Computed values

crystal & symmetry & case & expt. & functional & result \\
\hline
ZnPdCuSn & I-4m2 & - & - & PBEsol & lowest zone-center optical phonon frequency (negative if imaginary) 99.86 cm^-1; phonon-limited basal-plane resistivity at 300 K 9.536 uOhm cm; phonon-limited electrical resistivity ρ$_{c}$ at 300 K 19.84 uOhm cm; total EPC strength λ 0.304; electron mean free path at 300 K 12.75 nm \\
Ta$_{2}$Mo$_{2}$GeSi & P4mm & - & - & HSE06 & theoretical electronic band gap 0.00 eV \\
NiAs-type CrTe & - & - & saturation moment per atom 1.23 μB (B8_1 (NiAs type), given as 2S) & LDA & net magnetization 1.76 μB/atom \\
CsTaOBrCl$_{3}$ & P1 & - & - & HSE06 & theoretical electronic band gap 3.79 eV \\
ordered AlAs$_{0.75}$Sb$_{0.25}$ & Pmm2 & - & - & PET-OMAD-S+D3(BJ) (machine-learned potential) & lowest zone-center optical phonon frequency (negative if imaginary) 62.47 cm^-1; average lattice thermal conductivity at 300 K 33.30 W m⁻¹ K⁻¹; average κ$_{L}$ at 300 K (isotopically pure) 33.64 W m⁻¹ K⁻¹ \\
NbPtGa & F$\bar{4}$3m & - & - & PET-OMAD-S (machine-learned potential) & lowest zone-center optical phonon frequency (negative if imaginary) 193.9 cm^-1; average lattice thermal conductivity at 300 K 21.08 W m⁻¹ K⁻¹; average κ$_{L}$ at 300 K (isotopically pure) 21.42 W m⁻¹ K⁻¹ \\
GeSi$_{2}$ & Imma & 4 GPa & - & N12-SX & theoretical electronic band gap 1.06 eV \\
GaNbO$_{4}$ & Cmcm & - & - & MACE-MPA-0 (machine-learned potential) & K$_{0}$ 75 GPa \\